DFT results

transition-state theory on r2SCAN+rVV10 predicts that the reaction C4H10N* → C4H8 + NH2* at a full inhibitor layer of butylamine (bound by BuNH2 → C4H10N* + ½ H2; 5.6 per nm²) on bare TiN(100) (1.78 nm² cell) (remark: this method missed its lab check on layers' densities and losses; with estimated vibrations) has a log10 of the prefactor of the forward reaction in s⁻¹ (250 °C) of 12.6 and a log10 of the rate constant of the forward reaction in s⁻¹ (250 °C) of -10.7.